Simulation summary

YCuSi (P6<sub>3</sub>/mmc) was studied in hybrid DFT (HSE06), where its calculated VBM–CBM gap equals 0.00 eV. A sheet of Zr<sub>2</sub>TiSe<sub>3</sub>Te<sub>3</sub> (Cm) (1L nanosheet) was studied in r2SCAN+D3(BJ)+SOC, where its calculated VBM–CBM gap equals 0.00 eV. Within DFT-PBEsol, the (0 1 0) facet of Pb<sub>3</sub>CdSnTe<sub>5</sub> (Cm) (4.5 Å thick layer) is found to have a calculated VBM–CBM gap of 1.12 eV. The (11-20) surface of YScAsTe (R3m) (10.0 Å film) was studied in hybrid DFT (HSE06), where its calculated VBM–CBM gap equals 0.00 eV. Within hybrid DFT (HSE06), the (1 1 0) facet of Sc<sub>3</sub>Ru<sub>2</sub>Ni (P4/mmm) (4.5 Å thick layer) is found to have a calculated VBM–CBM gap of 0.00 eV. The (1 0 0) facet of AuCu<sub>5</sub> (Cmmm) (9.2 Å thick layer) was studied in DFT (r2SCAN), where its calculated VBM–CBM gap equals 0.00 eV. The (1 0 1) facet of TiAu<sub>2</sub> (I4/mmm) (15.8 Å thick layer) was studied in PBEsol+DMFT, where its calculated VBM–CBM gap equals 0.00 eV. Co2Cu3NiAl6 (Pm) was studied in DFT (r2SCAN), where its calculated VBM–CBM gap equals 0.00 eV. A (100) film of Ta<sub>3</sub>Mo (approx. thickness: 9 Å, orientation: {110} (parent cubic basis), substitution: W for outermost Mo) was studied in HISS, where its calculated VBM–CBM gap equals 0.00 eV. Within HISS+SOC, the (10-10) facet of Sc<sub>3</sub>Pd<sub>2</sub>Zn<sub>3</sub> (P-62m) (11.9 Å thick layer) is found to have a calculated VBM–CBM gap of 0.00 eV. Within mBEEF, NiCuTe<sub>4</sub> (P2/m) is found to have a calculated VBM–CBM gap of 0.00 eV. Within r2SCAN+rVV10, the (10-10) facet of YbNiAl (P-62m) (11.4 Å thick layer) is found to have a calculated VBM–CBM gap of 0.00 eV.